Computed values

Calculations on MgSe3Sn2TeZn [Cm, #8] with DFT (LDA) (remark: doubtful: the cell and its end members may not have kept one structure) yield a formation energy referenced to the Cm phases of Mg2Sn2Se3Te and Zn2Sn2Se3Te of 10.62 meV atom⁻¹.